Computed values

α-cristobalite SiO2(101) with 4.9 single silanols per nm², those unreacted O-H bonds that were held in place (4 per cell) around the step O-HfCl3* + tBuOH → O-HfCl2(OtBu)* + HCl (earlier: HfCl4 binds at O-H and loses Cl as HCl), 1.6 nm² cell | finite-field PBEsol (remark: not checked against measurements; the product may have lower forms; each bond is taken as a local mode) | total IR absorption intensity of these bonds' stretches in the step's product state (E-field along the surface normal): 151 km/mol
β-Si3N4(0001) with 6.0 NH2 and 6.0 NH per nm², those unreacted N-H bonds that were held in place (10 per cell) around the step N-H* + HfI4 → N-HfI3* + HI, 1.5 nm² cell | finite-field PBEsol (remark: not checked against measurements; the product may have lower forms; each bond is taken as a local mode) | total IR absorption intensity of these bonds' stretches in the step's product state (E-field along the surface normal): 86 km/mol
H/Si(001)-(2×1), those unreacted Si-H bonds that were held in place (14 per cell) around the step H* + H* → H2(g) (with one atom from each of two neighbouring top atoms that aren't dimerised (GeH-H and GeH-H); each site atom also has an outer H), cell area 2.4 nm² | finite-field PBEsol (remark: not checked against measurements; each bond is taken as a local mode) | total infrared stretching intensity before the reaction step, polarised perpendicular to the surface: 180 km/mol